Calculated properties

formula & system & theory & remark & result \\
\hline
the reaction cyclo[C(CHC)CHCHCHCHCH]* → cyclo[C(CC)CHCHCHCHCH]* + H* on Mo(111) & - & RPBE//rev-vdW-DF2 & not checked against measurements & energy change of the surface reaction, each species adsorbed on its own -0.04 eV \\
the reaction chain-C6* → 2 CCC* on Al/Ir-terminated IrAl(110) & chain-C6: a chain of bare carbon atoms & rev-vdW-DF2 & not checked against measurements & energy change of the surface reaction, each species adsorbed on its own 0.82 eV \\
the reaction Al(CH3)2Cl* → Al(CH3)Cl* + CH3* on Al/Ni-terminated NiAl(110) & - & rev-vdW-DF2 & this method puts whole depositions too far uphill & energy change of the surface reaction, each species adsorbed on its own 0.03 eV \\
TiN(111) covered by a complete O layer continuing the N sublattice, with H on one third of the O atoms & reaction Ru(chd)(CO)3 → Ru(chd)(CO)2* + CO (Ru(chd)(CO)3 = tricarbonyl(1,3-cyclohexadiene)ruthenium), 0.93 nm² cell & r2SCAN+rVV10 & not checked against measurements & reaction energy to the adsorbed products, relative to the separated reactants 0.25 eV; ΔE, separated reactants → separated products 0.55 eV; E$_{des}$ of the gaseous product 0.29 eV \\
the reaction BBB* → B2* + B* on Al-terminated RuAl(100) & - & rev-vdW-DF2 & not checked against measurements & energy change of the surface reaction, each species adsorbed on its own 1.85 eV \\
the reaction CHNH2* → NH2* + CH* on Ni/Si-terminated NiSi(010) (axes b < a < c) & - & RPBE//rev-vdW-DF2 & not checked against measurements & energy change of the surface reaction, each species adsorbed on its own -0.48 eV \\
amorphous HfO2 with 6.7 OH per nm² & reaction triazole → C2H2N3* + H* (by N-H scission; triazole = 1,2,4-triazole), 1.19 nm² cell & r2SCAN+rVV10 & not checked against measurements; one patch of a glass that a learned potential made & reaction energy to the adsorbed products, relative to the separated reactants -1.15 eV \\
the reaction Rh(hfac)(CO)* → Rh(CO)* + hfac* on Rh(111) & hfac: hexafluoroacetylacetonate & r2SCAN+rVV10//rev-vdW-DF2 & this method puts whole depositions too far uphill; the slab's lower magnetic state isn't used & energy change of the surface reaction, each species adsorbed on its own 0.14 eV \\
silicon (100)-(2×1) with a single hydrogen on each dimer atom & etch step (*Ge)2(*SiH)SiH + F2(g) → (*Ge)2SiHF + *SiHF (F2 breaking the Si-Si dimer bond; Ge in place of two of the site's Si neighbours), 1.18 nm² cell & rev-vdW-DF2//r2SCAN+rVV10 & not checked against measurements & ΔE$_{rxn}$ (separated reactants → product) -7.52 eV; minimum ΔE$_{rxn}$ over the sites sampled (separated reactants → product) -7.59 eV \\
RuO$_2$(a) → RuO(a) + O(a) on the Ru(10$\bar{1}$5) facet & - & optB88-vdW//rev-vdW-DF2 & this method puts whole depositions too far uphill & energy change of the surface reaction, each species adsorbed on its own -0.56 eV \\
pristine Cu(111) & reaction [C4H9O3P]H* + Ru(EtCp)2 → [C4H9O3P]Ru(EtCp)* + EtCpH (Ru(EtCp)2 = bis(ethylcyclopentadienyl)ruthenium) at a full inhibitor layer of butylphosphonic acid (bound by BuPO3H2 → PC4H10O3* + ½ H2; 5.4 per nm²), less one molecule per cell,, 1.48 nm² cell & optB88-vdW//r2SCAN+rVV10 & not checked against measurements; the reference layer relaxed to a lower form & reaction energy to the adsorbed products, relative to the separated reactants 1.41 eV; ΔE, separated reactants → separated products 2.54 eV \\
reaction Co(acac)* → Co* + acac* on Co(0001) & acac: acetylacetonate & r2SCAN+rVV10//rev-vdW-DF2 & this method puts whole depositions too far uphill & energy change of the surface reaction, each species adsorbed on its own -0.03 eV \\
the reaction cyclo[CH2CH2CH2CH2CH]* → cyclo[CH2CH2CH2CHCH]* + H* on Ru/Si-terminated CsCl-type RuSi(110) & - & r2SCAN+rVV10//rev-vdW-DF2 & not checked against measurements & energy change of the surface reaction, each species adsorbed on its own -0.22 eV \\
Ge(111), with one H on each top Ge atom & etch step (*Ge)GeH3 + H(g) → *Ge• + GeH4(g) (H• breaking the last Ge-Ge back bond; once the site has reacted with 2 H2), 1.25 nm² cell & HSE06-D3(BJ)//r2SCAN+rVV10 & not checked against measurements; may include the relief of strain in an etched pit & E(separated products) − E(separated reactants) -1.52 eV; reaction energy before product desorption (relative to isolated reactants) -1.88 eV; desorption energy E$_{des}$ of the volatile product 0.36 eV \\
SiH$_3$I* → SiH$_2$I* + H* on the Si-terminated TaSi$_2$(10$\bar{1}$2) surface & - & r2SCAN+rVV10//rev-vdW-DF2 & not checked against measurements & energy change of the surface reaction, each species adsorbed on its own -1.21 eV \\
surface decomposition of CH$_2$NH$_2$* to CHNH$_2$* + H* on the Si termination of TiSi$_2$(111) in the C54 phase & - & optB88-vdW//rev-vdW-DF2 & not checked against measurements & energy change of the surface reaction, each species adsorbed on its own 0.30 eV \\
bare β-Si3N4(10-10) & etch step SOCl2(g) → Cl (on 1 Si) + SOCl (on 1 N), with the surface's N-Si parted (SOCl2 breaking its S-Cl bond), 1.32 nm² cell & rev-vdW-DF2//r2SCAN+rVV10 & not checked against measurements & ΔE (separated reactants → product) -3.81 eV \\
the reaction SiCl* + H* → HCl* + Si* on Si-terminated tetragonal MoSi2(112) precovered with 7.3 Si per nm² & 1.24 nm² cell & rev-vdW-DF2 & not checked against measurements; the surface itself rearranges; the layer rearranges into a lower form than its reference; the search may have missed a lower arrangement of the layer & energy change of the surface reaction, each species adsorbed on its own 1.37 eV \\
amorphous Al$_2$O$_3$ surface bearing 7.2 OH groups per nm² & reaction O-H* + InMe3 → O-InMe2* + CH4 (InMe3 = trimethylindium), 1.11 nm² cell & r2SCAN+rVV10 & not checked against measurements; one patch of a glass that a learned potential made; the slab has a lower form & reaction energy to the adsorbed products, relative to the separated reactants -2.61 eV; ΔE, separated reactants → separated products -2.37 eV; E$_{des}$ of the gaseous product 0.24 eV \\
amorphous SiO$_2$ surface bearing 4.1 OH groups per nm² & reaction Ru(acac)2(CO)2 → Ru(acac)2(CO)* + CO (Ru(acac)2(CO)2 = bis(acetylacetonato)dicarbonylruthenium) at a full inhibitor layer of (dimethylamino)trimethylsilane (bound by SiMe3(NMe2) + H* → SiC3H9* + C2H7N; 2.8 per nm²), 1.45 nm² cell & rev-vdW-DF2//r2SCAN+rVV10 & not checked against measurements; one patch of a glass that a learned potential made; the separated products may be too high; the slab has a lower form & ΔE, separated reactants → separated products 2.48 eV \\
hydroxylated m-ZrO$_2$($\bar{1}$11) with 4.5 bridging OH/nm² & reaction O-H* + HfCl4 → O-HfCl3* + HCl at a full inhibitor layer of butanethiol (bound by BuSH + OH* → C4H9S* + H2O; 3.0 per nm²), less one molecule per cell,, 1.33 nm² cell & r2SCAN+rVV10 & not checked against measurements & ΔE, separated reactants → separated products -1.28 eV \\
Si$_{36}$N$_{22}$C$_{28}$H$_{54}$ model of a-SiCN:H at 39 at% H & reaction Si-H + HBr → Si-Br + H2 of one molecule with one Si-H bond, at one 1.49 Å bond picked for a low product, with the attacked Si bonded to 1 H and 3 N, and the leaving H to 1 Si & rev-vdW-DF2 on r2SCAN+rVV10 geometries & the same calculation in r2SCAN+rVV10 missed its lab check on reaction energies; the glass is a bond-switching model & E(reacted glass) + E(gas-phase by-product) − E(pristine glass) − E(gas-phase reactant) -1.17 eV \\
conversion of the adsorbed aluminum complex Al(acac)(CH$_3$) to Al(CH$_3$)* and acac* on RhAl(110) terminated by a plane of aluminum and rhodium atoms & acac: acetylacetonate & optB88-vdW//rev-vdW-DF2 & this method puts whole depositions too far uphill & energy change of the surface reaction, each species adsorbed on its own 0.94 eV \\
the reaction CHC* → C2* + H* on Co/Si-terminated CoSi2(110) & - & r2SCAN+rVV10//rev-vdW-DF2 & not checked against measurements & energy change of the surface reaction, each species adsorbed on its own 0.31 eV \\
elementary step CH$_2$CH* + * → CH$_2$* + CH* on Si-terminated NbSi$_2$(10$\bar{1}$2) & - & r2SCAN+rVV10//rev-vdW-DF2 & not checked against measurements & energy change of the surface reaction, each species adsorbed on its own -0.33 eV \\
the reaction (Cp)* → CHCHCHCHCH* on Ir(111) & - & r2SCAN+rVV10//rev-vdW-DF2 & not checked against measurements & energy change of the surface reaction, each species adsorbed on its own 0.09 eV \\
C$_2$H$_4$ dissociation (C$_2$H$_4$* → 2 CH$_2$*) on the Si termination of PtSi(011) (b < a < c setting) & - & r2SCAN+rVV10//rev-vdW-DF2 & not checked against measurements & energy change of the surface reaction, each species adsorbed on its own 1.36 eV \\
the reaction N2* → 2 N* on Al/Sc-terminated Al3Sc(111) & - & optB88-vdW//rev-vdW-DF2 & not checked against measurements & energy change of the surface reaction, each species adsorbed on its own -1.61 eV \\
amorphous Si2N2O & reaction Si-O + HF → Si-F + H-O of one molecule with one Si-O bond, lowest found in a search over such bonds & rev-vdW-DF2 on r2SCAN+rVV10 geometries & the same calculation in r2SCAN+rVV10 missed its lab check on reaction energies; a learned potential made the glass & reaction energy ΔE referenced to the isolated molecule and the bare glass, negative if favorable -1.10 eV \\
surface reaction Ta(NH$_3$)Cl$_5$(ads) → Ta(HCl)(NH$_2$)Cl$_4$(ads) on N-terminated ε-TaN(10$\bar{1}$1) & - & RPBE//rev-vdW-DF2 & this method puts whole depositions too far uphill & energy change of the surface reaction, each species adsorbed on its own 2.24 eV \\
model of the native oxide film on cobalt, wurtzite CoO(0001) with bridging OH at a surface density of 5.7 nm⁻² & reaction [C6H6N]* + Hf(NMe2)4 → NMe2* + [C6H6N]Hf(NMe2)3 (Hf(NMe2)4 = tetrakis(dimethylamido)hafnium) at a full inhibitor layer of aniline (bound by aniline + OH* → C6H6N* + H2O; 3.6 per nm²), less one molecule per cell,, 1.40 nm² cell & r2SCAN+rVV10 & not checked against measurements & ΔE, separated reactants → separated products 0.14 eV \\
elementary step AlH(CH$_3$)$_2$* + TiBr$_4$* → AlH(CH$_3$)$_2$Br* + TiBr$_3$* on the Al-terminated (110) surface of γ-TiAl & - & rev-vdW-DF2 & this method puts whole depositions too far uphill; a bond is so stretched that an adsorbate may be little more than its pieces & energy change of the surface reaction, each species adsorbed on its own 0.22 eV \\